Simulation summary

a-InGaZnO4 cooled at a rate of 3 × 10¹² K/s, O atom (bonded to 1 In, 1 Ga and 1 Zn; 3.20 Å from the defect) at interstitial H (charge +1; as a hydroxyl; nearest metals Ga at 2.3 Å, Ga at 2.6 Å, In at 2.8 Å, In at 3.1 Å and In at 3.1 Å) by DFT-r2SCAN (remark: not checked against measurements; a learned potential made the glass; without the cell's charged background, about 0.2 eV higher per unit of positive charge; with the core hole its sign may differ) -> initial-state chemical shift of the O 1s binding energy from its mean in the defect-free film 0.09 eV, O 1s binding energy shift in the initial-state approximation, relative to the same atom without the defect 0.25 eV